Simulation summary

DFT-r2SCAN gives the Ca$_2$SiN$_2$ (001) surface [P4$_2$/mbc] an E$_{vac}$ − E$_{VBM}$ of 2.85 eV.

r2SCAN+rVV10 gives the BaCaTi$_2$O$_6$ (100) surface [Amm2] an E$_{vac}$ − E$_{VBM}$ of 4.67 eV.